DFT results

## NbV₃Au₂ [P-1, No. 2]
r2SCAN+D3(BJ)-ATM+SOC results
remark: doubtful: it includes the strain energy of another functional's geometry
excess enthalpy over a mechanical mixture of C2/m V₂Au and C2/m Nb₂Au: 19.45 meV per atom